Calculated properties

1. gaseous MnI3, name: manganese triiodide: ωB97M-V//ωB97X-D3(BJ) (remark: not checked against measurements; spin-contaminated) adiabatic ionisation potential (AIP) for forming the rearranged cation 8.56 eV, AEA 4.59 eV
2. gaseous Si(SiMe3)Cl2, name: dichloro(trimethylsilyl)silicon: CCSD(T)//ωB97X-D3(BJ) IE_ad 6.75 eV